At the DFT-HSE06 level, GaAl3As4 [P-43m] shows a theoretical E_g^dir of 2.07 eV and a theoretical band gap in the presence of spin-orbit coupling of 1.80 eV. When Ga0.25Al0.75As (alloy, F-43m) is measured, the smallest direct gap is 2.42 eV (300 K, Schottky barrier photoresponse) and the band gap is 2.0 eV (300 K, indirect, Schottky barrier photoresponse).
At the DFT-HSE06 level, CaO [F-43m] shows a theoretical E_g^dir of 5.35 eV, a density of 2.63 g/cm3 and an E_compound − E_competing phases of 213 meV/atom. In the lab, CaO (Fm-3m) shows a density of 3.32 g/cm³ (293 K, approximate). In the lab, CaO (phase not stated) shows a smallest direct gap of 6.93 eV (85 K, from exciton states).